Calculated properties

Formula  System  Theory  Remark  Free energy barrier to In–O bond breaking measured from the isolated reactants at 25 °C [kJ/mol]
NH3-assisted hydrolysis of the In–O bond in the In2O3 cluster model In(OH)2(H2O)-OIn(OH)2(H2O) in aqueous solution  microsolvated by 3 additional H2O, c(etchant) = 1 mol/L, bond hydrolysis  PBE0-D3(BJ)/SMD//B3LYP-D4  this method missed its lab check; in ωB97M-V/SMD it lies below a neighboring minimum, so is no barrier from that side; includes the metal's uptake of water; the metal may hold too few waters; forms with a further bridge, which can be much lower, were left out  -14.4